Simulation summary

* bare W(110) surface, ordered monolayer of the phosphonic acid C4H11O3P (R-PO(OH)2 → RPO3H* + ½ H2, R = butyl), areal density 3.54 nm⁻², 1-molecule supercell: rev-vdW-DF2 tail gauche bond count 0 per cell, average number of bonds to the surface 2 per molecule, average O(molecule)–W(surface) bond distance 2.15 Å
* gas-phase reaction SbCl3(py) → SbCl3 + pyridine, py: pyridine: a collision-limit estimate on ωB97M-V//PBE0-D3(BJ) (remark: not checked against measurements) upper bound on log10(k∞/s⁻¹) at 200 °C 12.6
* rock-salt TaC (Fm-3m, No. 225), N dopant on a C site: DFT (PBEsol) (remark: not checked against measurements) V_rel -0.6 Å3, formation energy sensitivity to equibiaxial tensile strain in the (001) plane, ∂E_form/∂ε 22 meV/%, strain derivative of the defect formation energy under uniaxial tension along [100] 9 meV/%
* sp²-hybridized amorphous BN, one He atom, TS for passage through one cell's bottleneck, a ring of 8 B and 8 N, centre 2.03 Å from the closest atom of the undisturbed matrix, closest approach of He to B 2.17 Å: r2SCAN+rVV10 (remark: the glass is a bond-switching model) highest harmonic frequency of the guest (host atoms fixed) 550 1/cm, 2nd highest harmonic vibrational wavenumber of the guest in the rigid glass 250 1/cm
* W single atom + V_S(top) in free-standing 1T-SnS2 monolayer: rev-vdW-DF2 on r2SCAN+rVV10 geometries (remark: the same calculation in r2SCAN+rVV10 missed its lab check; may not be converged) depth of the deepest binding site below the free-atom energy (positive if bound) 8.80 eV, saddle-point energy for passing through, measured from the free-atom limit -5.41 eV, energy change from an adatom on the pristine sheet to the most stable site -2.40 eV, relative energy of the pass-through transition state (zero: adatom on pristine sheet) 0.99 eV
* aqueous species CeF3(H2O)5⁺, triangular dodecahedral, 2S+1 = 1: B3LYP-D4/C-PCM with no outer waters distance from the most positive H to its bonded O atom 0.971 Å, E_ZPE 326.0 kJ/mol, ligancy of Ce 8
* the gas-phase ion-pair formation e⁻ + SbH2(SiH3) → SbH2⁻ + SiH3⁺ + e⁻: CCSD(T)//ωB97X-D3(BJ) (remark: not checked against measurements) Eth (thermochemical, 0 K) 9.17 eV
* w-AlN:In with In at 33.3% of cation sites, (0001) film, equibiaxial strain +3%, one SQS realization (Al32In16N48), single polarization domain: r2SCAN+rVV10 electronic (clamped-ion) part of the piezoelectric coefficient e33 -0.44 C/m², ionic contribution to the piezoelectric coefficient e33 2.32 C/m², clamped-ion elastic stiffness C33 374 GPa
* amorphous Si3N4 with 4.3 NH2 and 4.3 NH per nm², reaction N-H* + Ru(tmm)(CO)3 → N-Ru(CO)3(tmm·H)* (Ru(tmm)(CO)3 = tricarbonyl(trimethylenemethane)ruthenium), 1.16 nm² cell, gas at 10 Pa: transition-state theory on ωB97M-V//r2SCAN+rVV10 (remark: r2SCAN+rVV10 missed its lab check on sticking probabilities; its edge-sharing tetrahedra may be unusually reactive; one patch of a glass that a learned potential made; the adsorbed and transition states count from slightly different forms of the surface; the product can fall back, so it assumes a further step that takes 1 s; the reference surface relaxed to a lower form; the saddle may be that of another motion; the slab has a lower form; with estimated vibrations) base-10 logarithm of the per-site net rate in s⁻¹ at 150 °C, assuming no competing reactions -8.9, base-10 logarithm of the per-site net rate in s⁻¹ at 250 °C, assuming no competing reactions -9.8, base-10 logarithm of the per-site net rate in s⁻¹ at 350 °C, assuming no competing reactions -10.4, base-10 logarithm of the per-site net rate in s⁻¹ at 450 °C, assuming no competing reactions -10.8
* GaAs, Li at an interstitial site, lowest formation energy configuration for each q: HSE06 hybrid DFT ΔV_rel (q = +1, EF = EV) 9.1 Å3, relaxation volume for q = +1, EF at the CBM 27.9 Å3, strain derivative of the defect formation energy, dE_f/dε, for biaxial tension in the (001) plane, q = +1, EF at the VBM -47 meV/%, formation energy strain slope, uniaxial tension ∥ [110], q = +1, EF − E_VBM = 0 -23 meV/%
* pyrrole adsorbed on amorphous SiO2 with 4.1 F per nm², molecularly adsorbed at 0.69 per nm²: r2SCAN+rVV10 (remark: not checked against measurements; one small patch, and a learned potential made the glass; the surface is metastable, as it has a lower form) adsorption energy E_ads (negative = exothermic) -0.50 eV
* aqueous H2O2 oxidation of the Si-Ge bond in a Si(OSiH3)2(GeH3)-GeH3 cluster representing SiGe with a native oxide layer, 3 extra explicit H2O, [etchant] = 1 M, multistep oxidation pathway: PBE0-D3(BJ)/SMD//B3LYP-D4 (remark: this method missed its lab check) ΔGRC relative to isolated reactants (T = 25 °C) 30.9 kJ/mol, free energy ΔG of the reaction intermediate referenced to infinitely separated reactants (adduct, 25 °C) 71.0 kJ/mol, Gibbs energy of the second transition state relative to the separated reactants (Ge-O forms, Si-Ge breaks, O-O breaks and 2 H transfers, 25 °C) 88.3 kJ/mol, relative Gibbs energy of the post-reaction complex (25 °C, separated reactants as zero) -428.6 kJ/mol
* dissociative ionization of gas-phase PO(OH)2 by electron impact to give P(OH)2⁺ + O + 2e⁻: CCSD(T)//ωB97X-D3(BJ) (remark: not checked against measurements) Eth (thermochemical, 0 K) 12.50 eV
* decomposition step of surface-bound cyclic CCHCH(O)CHCHCH to cyclic CCCH(O)CHCHCH plus adsorbed H on Mo(110): RPBE//rev-vdW-DF2 (remark: not checked against measurements) reaction energy relative to isolated adsorbed species, without coadsorbate interactions -0.04 eV
* DEZ adsorbed on the clean Cu(111) surface, molecularly adsorbed at 0.67 per nm²: r2SCAN+rVV10 (remark: at best metastable, as a reacted form is lower in r2SCAN+rVV10) d_min(Zn_ads-Cu_surf) 2.46 Å, largest Δr(Zn–C) upon adsorption 0.064 Å
* reaction 2 Ni(iPr-dad)2(g) + SiHCl3(g) → Ni2Si(s) + 4 CH3CHCH2(g) + 4 CH3CN(g) + 4 C2H4(g) + 4 HCN(g) + 3 H2(g) + 3 HCl(g), iPr-dad: 1,4-diisopropyl-1,4-diazabutadiene: optB88-vdW//rev-vdW-DF2 (remark: this method missed its lab check, putting depositions too far uphill) ZPE-uncorrected reaction energy (electronic energies only) 16.14 eV, reaction free energy at 200 °C with each gas at 1 bar -0.93 eV, reaction free energy at 300 °C with each gas at 1 bar -4.04 eV, reaction free energy at 400 °C with each gas at 1 bar -7.13 eV
* gas-phase dissociative electron attachment e⁻ + ZnCl(OtBu) → ZnCl⁻ + OtBu: ωB97M-V//ωB97X-D3(BJ) (remark: not checked against measurements) Eth (thermochemical, 0 K) 1.46 eV
* the gas-phase dissociation SiFClI2 → SiFI2 + Cl: r2SCAN-D4//ωB97X-D3(BJ) (remark: not checked against measurements) bond dissociation energy (BDE) at 0 K 4.41 eV
* Si, Be at an interstitial site, lowest formation energy configuration for each q: DD-r2SCAN lowest diagonal component of the elastic dipole tensor in its principal axes, for charge state +1 and a Fermi level at the valence band edge (positive if it swells the crystal) 0.1 eV, intermediate principal component of the defect elastic dipole in charge state +1, Fermi energy at the valence-band maximum, positive for a defect that expands the host 0.1 eV, elastic dipole tensor, max. principal value (q = +1, EF at VBM, > 0 for expansion) 8.8 eV
* Sn-doped BaTiO3 perovskite (5 Sn replacing Ti per 8 f.u.), one quasi-random cell, stress-free, space group Amm2, pseudocubic axes a ≤ b ≤ c, single domain at 0 K and fixed strain: r2SCAN+rVV10 with PBEsol's Born charges and ε∞ (remark: this method missed its lab check) lowest principal static k-value 22.7, middle eigenvalue of the static dielectric tensor 24.5, static relative permittivity εr (maximum principal value) 26.3
* the reaction Mo(C6H6)2* → Mo(cyclo[CCHCHCHCHCH])(C6H6)* + H* on Mo/N-terminated β-Mo2N(001): r2SCAN+rVV10//rev-vdW-DF2 (remark: the same calculation in rev-vdW-DF2 missed its lab check) energy barrier for the surface reaction from the adsorbed initial state 0.28 eV, saddle-point energy with respect to the gaseous reactant -1.64 eV
* a-In–Ga–Zn–O with cation ratio In:Ga:Zn = 5:1:6, Zn atom (bonded to 4 O; 2.59 Å from the defect) at interstitial H (charge -1; as a hydroxyl; nearest metals Zn at 2.1 Å, In at 2.4 Å, Zn at 2.5 Å, Zn at 2.6 Å and Zn at 2.9 Å): HSE06 on r2SCAN geometries (remark: such values missed their lab check; a learned potential made the glass; the structure isn't a minimum in HSE06; it may ionize in a larger cell; metals trap two of the electrons, and in HSE06 such forms are almost never as stable as charge +1; includes a lasting rearrangement of the glass) C_Q (e²qQ/h) of ⁶⁷Zn -25.7 MHz
* a-In–Ga–Zn–O with cation ratio In:Ga:Zn = 2:1:1, O atom (bonded to 2 In at 1.99 Å), pristine, quenched model 5: r2SCAN with semicore states (remark: such values missed their lab check; a learned potential made the glass) NQCC C_Q for ¹⁷O 5.73 MHz
* monoclinic ZrO2 (P21/c, No. 14), K dopant on a Zr site: DD-RSH-CAM E(0/-1) - E_VBM 2.14 eV, E_CBM - E(0/-1) 4.14 eV, E(-1/-3) - E_VBM 2.38 eV, E_CBM - E(-1/-3) 3.91 eV
* bare TiN(100), reaction WF6 → WF5* + F*, 1.16 nm² cell: optB88-vdW//r2SCAN+rVV10 (remark: r2SCAN+rVV10 missed its lab check on barriers; the path was followed in a higher electronic state) activation barrier from the adsorbed state 0.54 eV, apparent activation energy relative to the separated reactants -2.65 eV
* the gas-phase ion-pair formation e⁻ + CH2NH2 → CH2=NH⁺ + H⁻ + e⁻, parent molecule: aminomethyl radical: CCSD(T)//ωB97X-D3(BJ) (remark: not checked against measurements) Eth (thermochemical, 0 K) 10.72 eV
* an α-In2Se3-type monolayer of In2S3, at +4% biaxial strain, relaxed from a polar start, fourfold metal below and sixfold above: r2SCAN+rVV10 (remark: not checked against measurements) valence-band maximum (VBM) at K vs. vacuum above the slab -7.416 eV, conduction band edge at Γ with respect to the vacuum level above the slab -6.128 eV
* ordered Hf0.5Zr0.5O2 (Pc, No. 7), interstitial Cr diffusion, an ordered alloy, path: the lowest for long-range travel along one line, charge +3: HSE06 hybrid DFT (remark: a rival form or path lies close; the supercell may bias an open shell's anisotropy; not checked against measurements) ∂Em/∂ε_biax in the (001) plane, tensile strain positive 80 meV/%, strain coefficient of the migration energy under uniaxial tension along [100] 64 meV/%
* amorphous InGaZnO4, hydroxyl's O at interstitial H (charge +1): HSE06 on r2SCAN geometries (remark: such values missed their lab check; a learned potential made the glass; some sites aren't minima in HSE06; some sites include a lasting rearrangement of the glass) average absolute ¹⁷O quadrupole coupling constant C_Q for 61 sites 5.58 MHz, minimum absolute nuclear quadrupole coupling constant C_Q of oxygen-17 among 61 sites 3.76 MHz, highest absolute value of C_Q(¹⁷O) across 61 sites 8.00 MHz, 1σ spread in the magnitude of C_Q(¹⁷O) across 61 sites 0.96 MHz, mean magnitude of the ¹⁷O quadrupolar coupling constant C_Q over the 4 sites coordinated by 1 Ga and 1 Zn 6.09 MHz, mean magnitude of the ¹⁷O quadrupolar coupling constant C_Q over the 7 sites coordinated by 1 Ga and 2 Zn 5.52 MHz
* hydroxylated monoclinic HfO2(-111), with 2.3 terminal OH and 2.3 bridging OH per nm², N atom (in C6H16HfN2; bonded to 2 C and Hf) of the adsorbed product of the step O-H* + O-Hf(NEtMe)3* → (O)2Hf(NEtMe)2* + HNEtMe (earlier: Hf(NEtMe)4 binds at O-H and loses NEtMe as HNEtMe), coverage 0.76 per nm²: r2SCAN ΔSCF on r2SCAN+rVV10 geometries (remark: its lab check passed, but had no case like this; the product may have lower forms) N 1s binding energy (referenced to the vacuum level of the adsorbate-free surface, calibrated to one measured line) 402.62 eV
* gaseous Ga(iPr-fmd), iPr-fmd: N,N'-diisopropylformamidinato: PBE0-D3(BJ) distance from the central Ga to the ligand N atom 2.153 Å, partial charge on the central Ga from IAO population analysis 0.30 e, net Bader charge on the Ga center 0.65 e
* Rh(cyclo[CCH2CH2CHCHCH2CH2CH])Cp adsorbed on Rh(211): rev-vdW-DF2 (remark: some starts fell apart, so it may be short-lived) adsorbate net charge from Bader charge analysis -0.24 e, work function change upon adsorption at one adsorbate per 1.78 nm² -0.97 eV, upper end of the adsorbate's harmonic vibrational spectrum 3109 1/cm